| Formula | Space group | Functional | Formation energy [eV per atom] |
|---|---|---|---|
| Ni8OSe15 | #8 | r2SCAN | -0.30 |
| NiTh2N3 | Immm | r2SCAN | -1.44 |
| Sn4Nb6Hf4MgC8 | #10 | r2SCAN | -0.68 |
| HfNiAs | P63/mmc | r2SCAN | -0.75 |
| KAl11O18H2 | #166 | r2SCAN | -3.03 |
| Ge11Si6 | #44 | HSE06 | 0.04 |
| Pt4Ni3Mn | #139 | r2SCAN | -0.29 |
| PbBi6O20S3 | #2 | r2SCAN | -1.40 |
| GaAuO2 | #166 | HSE06 | -1.19 |
| Gd7Cu16ZnO32 | P1 | r2SCAN+U | -1.75 |
| Hf2Sc6Mg3Te16 | #12 | r2SCAN+rVV10 | -1.24 |
| Na4B3H12Br | #13 | r2SCAN+rVV10 | -0.53 |